{"formula": "B-doped diamond (C) with N_B = 10^17.3 cm⁻³ and T_growth = 1700 °C", "xc": "VASP (PBEsol with hybrid band edges)", "remark": "in holes, at the solubility limit", "log10 of the doping limit in cm⁻³": 17.76}
{"formula": "GaAs–AlAs alloy (40% AlAs) doped with Be to 10^17.6 cm⁻³ and grown at 900 °C at anion share 0.5", "xc": "VASP (PBEsol with hybrid band edges)", "remark": "in holes, at the solubility limit", "log10 of the doping limit in cm⁻³": 19.55}